When cubic YVF₆ (space group #225) is calculated with r2SCAN+U and HSE06 (remark: has imaginary modes), the highest polar longitudinal optical phonon frequency is 655 1/cm.
We ran DFT (r2SCAN) on tetragonal Ca₂LaAgF₈ (space group #139) and found that its highest polar longitudinal optical phonon frequency is 442 1/cm.
When triclinic C₄H₇N₈NaO₃ (space group #2) is calculated with r2SCAN and r2SCAN+rVV10, the highest polar longitudinal optical phonon frequency is 3771 1/cm.
We ran r2SCAN+U and HSE06 on CaGe2VO7 (space group C2) and found that its highest polar longitudinal optical phonon frequency is 907 1/cm.
We ran DFT (r2SCAN) on monoclinic Ca₃AlN₃ (space group #14) and found that its highest polar longitudinal optical phonon frequency is 742 1/cm.
When tetragonal ordered CdSe₀.₅S₀.₅ (space group #122) is calculated with r2SCAN and r2SCAN+rVV10, the highest polar longitudinal optical phonon frequency is 290 1/cm.
We ran DFT (r2SCAN) on rhombohedral Li₈CeO₆ (space group #148) and found that its highest polar longitudinal optical phonon frequency is 725 1/cm.
When rhombohedral CdInPS (space group #160) is calculated with r2SCAN and r2SCAN+rVV10, the highest polar longitudinal optical phonon frequency is 348 1/cm.
When orthorhombic SnO (space group #29) is calculated with r2SCAN and r2SCAN+rVV10, the highest polar longitudinal optical phonon frequency is 607 1/cm.
When tetragonal BaAu₂O₄ (space group #88) is calculated with DFT (r2SCAN), the highest polar longitudinal optical phonon frequency is 669 1/cm.
When triclinic Lu₂Co(SO₄)₂(TeO₃)₂ (space group #2) is calculated with r2SCAN+U and HSE06, the highest polar longitudinal optical phonon frequency is 1216 1/cm.
We ran r2SCAN and r2SCAN+rVV10 on orthorhombic CuC₆N₂H₄SCl (space group #46) and found that its highest polar longitudinal optical phonon frequency is 3203 1/cm.
We ran DFT (r2SCAN) on ullmannite-type BiIrSe and found that its highest polar longitudinal optical phonon frequency is 215 1/cm.
We ran DFT (r2SCAN) on monoclinic Rb₂Ti₆O₁₃ (space group #12) and found that its highest polar longitudinal optical phonon frequency is 934 1/cm.
We ran DFT (r2SCAN) on SrTi4(AsO4)6 (space group R-3) and found that its highest polar longitudinal optical phonon frequency is 1031 1/cm.
We ran DFT (r2SCAN) on K2SrP4O12 (space group I-4) and found that its highest polar longitudinal optical phonon frequency is 1329 1/cm.
When orthorhombic ZnGaON (space group #26) is calculated with DFT (r2SCAN), the highest polar longitudinal optical phonon frequency is 779 1/cm.
When CuCoP2O7 (space group P1) is calculated with r2SCAN+U and HSE06, the highest polar longitudinal optical phonon frequency is 1236 1/cm.
When TlSe-type TlInSe₂ is calculated with r2SCAN and r2SCAN+rVV10, the highest polar longitudinal optical phonon frequency is 219 1/cm.
When monoclinic KPrSiS₄ (space group #4) is calculated with r2SCAN and r2SCAN+rVV10, the highest polar longitudinal optical phonon frequency is 596 1/cm.
We ran PBEsol+U on Ho₂Ru₂O₇ pyrochlore and found that its highest polar longitudinal optical phonon frequency is 694 1/cm.
When monoclinic BaErAgS₃ (space group #12) is calculated with DFT (r2SCAN), the highest polar longitudinal optical phonon frequency is 297 1/cm.
We ran r2SCAN and r2SCAN+rVV10 on CuAu-ordered CuAlSe₂ (space group #115) and found that its highest polar longitudinal optical phonon frequency is 388 1/cm.
We ran r2SCAN and r2SCAN+rVV10 on monoclinic Ca₆Sb₂AsP (space group #14) and found that its highest polar longitudinal optical phonon frequency is 321 1/cm.
When monoclinic CuZnGaSe₃ (space group #8) is calculated with DFT (r2SCAN), the highest polar longitudinal optical phonon frequency is 278 1/cm.
We ran DFT (r2SCAN) on BaZrGeO5 (space group C2/c) and found that its highest polar longitudinal optical phonon frequency is 795 1/cm.
We ran DFT (r2SCAN) on tetragonal SrCu₂O₄ (space group #88) and found that its highest polar longitudinal optical phonon frequency is 682 1/cm.
We ran r2SCAN and r2SCAN+rVV10 on orthorhombic Rb₂As₃ (space group #69) and found that its highest polar longitudinal optical phonon frequency is 277 1/cm.
When hexagonal Li₃As (space group #194) is calculated with DFT (r2SCAN), the highest polar longitudinal optical phonon frequency is 453 1/cm.
We ran DFT (r2SCAN) on monoclinic Sr₂LaSbO₆ (space group #14) and found that its highest polar longitudinal optical phonon frequency is 680 1/cm.
When monoclinic Co(VO)₂(PO₄)₂ (space group #14) is calculated with r2SCAN+U and HSE06, the highest polar longitudinal optical phonon frequency is 1235 1/cm.
We ran DFT (r2SCAN) on half-Heusler LiCdAs (space group #216) and found that its highest polar longitudinal optical phonon frequency is 294 1/cm.